Q: What does PET-OMAD-S (machine-learned potential) give for CuAl3 [C2/m]?
A: The formation enthalpy is -0.04 eV atom⁻¹.

Q: What does DFT-LDA give for PdPt [Fd-3m, no. 227]?
A: The volumetric mass density is 17.28 g/cm3, the average nearest-neighbor distance is 2.736 angstrom and the unit-cell edge length a is 7.740 angstrom.

Task: estimate the TPSS result for Hf3NbN2 [Amm2].
Answer: density of states N(E) averaged over approximately E_F ± 0.2 eV 0.378 states/eV per atom

Q: What does PBE+U give for Eu3Ni7BC [P63/mmc]?
A: The formation enthalpy is -0.16 eV atom⁻¹.

Q: What does SevenNet-l3i5 (machine-learned potential) give for Sr2WReO6 [Fm-3m, no. 225]?
A: The min. optical phonon freq. at Γ (imag. as negative) is -170.1 cm^-1.

Task: estimate the DFT (PBEsol) result for LiAlPtSn [F-43m, no. 216] (on the lattice of LiMgPtSn).
Answer: C44 23.70 GPa, isotropic Poisson ratio (VRH) 0.412, longitudinal wave speed c_L in a polycrystal 3.648 km/s, v_t (polycrystal) 1.409 km/s and θ_D^el 186.9 K

Task: estimate the PET-OMat-S (machine-learned potential) result for ordered Ga0.5Al0.5N [P3m1, no. 156] (-1.2% biaxial strain in the (0001) plane).
Answer: volume 11.0 Å³/atom

Q: What does MACE-MPA-0 (machine-learned potential) give for ScBiIn2O6 [P-3m1, no. 164]?
A: The volume is 14.5 Å³/atom.

Q: What does DFT (PBEsol) give for WTi3Si4 [Pm, no. 6] (+0.5% uniaxial strain along [100])?
A: The calculated energy band gap is 0.00 eV.

Q: What does DFT (r2SCAN) give for Mn4Ag3O8 [Pmmn]?
A: The net magnetization is 1.00 μB per atom.

Task: estimate the r2SCAN+D3(BJ) result for CSiO4 [P-6m2, no. 187].
Answer: volume 13.2 Å³/atom

Task: estimate the PET-OMAD-S (machine-learned potential) result for TaNbCN [R3m, no. 160].
Answer: volume 10.8 Å³/atom

Q: What does HSE06@PBE give for cubic Na3SbSe4 [I-43m, no. 217]?
A: The calculated energy band gap is 2.00 eV.

Task: estimate the DFT-LDA result for GaAl2N3 [C222] (+3% biaxial strain in the (100) plane, other dimensions held).
Answer: average electron effective mass 0.25 m_e

Q: What does DFT (PBE) give for ScInS3 [Cm, no. 8]?
A: The average electron effective mass is 0.23 m_e.

Q: What does PBE+D3 give for CaZn2 [Imma, no. 74]?
A: The density of states N(E) averaged over approximately E_F ± 0.4 eV is 0.540 states/eV per atom.

Q: What does HSE06@PBE give for a two-dimensional (2D) nanosheet of Bi3SbSe6?
A: The calculated energy band gap is 1.23 eV.

Q: What does PET-OMAD-S (machine-learned potential) give for Sc7InN8 [C2/m]?
A: The min. optical phonon freq. at Γ (imag. as negative) is 142.7 cm^-1.

Task: estimate the HSE06@PBE result for AlBN2 [Pm] (-1.2% biaxial strain in the (001) plane).
Answer: calculated minimum direct band gap 4.521 eV

Q: What does r2SCAN+rVV10 give for PbSrSn2O6 [I-42m]?
A: The formation enthalpy is -2.11 eV atom⁻¹.

Task: estimate the DFT (PBE) result for In5N2Sb3 [I-4m2, no. 119] (-0.8% biaxial strain in the (001) plane).
Answer: ε_zz (z normal to the (001) plane) 1.206 %

Q: What does DFT (PBE) give for MgCu4Sn [F-43m, no. 216] (+1.5% uniaxial strain along [110])?
A: The strain-induced change in total energy is 1.306 meV atom⁻¹ and the σ_uniaxial (tensile > 0) is 1.969 GPa.

Q: What does DFT (PBEsol) give for cubic BaTiO3 (remark: doubtful)?
A: The orientationally averaged effective hole mass (harmonic average) is 1.159 m_e.

Task: estimate the MACE-MPA-0 (machine-learned potential) result for Al2AsSb [F-43m].
Answer: volume 26.4 Å³/atom